Computed values

Compound & Space group & System & Functional & Result \\
\hline
WPt2 & Immm & (010) surface, 7.9 Å film & HSE & density of states within about 0.2 eV of the Fermi energy 0.640 states/eV per atom \\
Sn₅TeSe₅ & P1̄ & arsenic at the selenium position (site 1 of 3), 1-in-15 replacement & r²SCAN & substitution energy 1.06 eV \\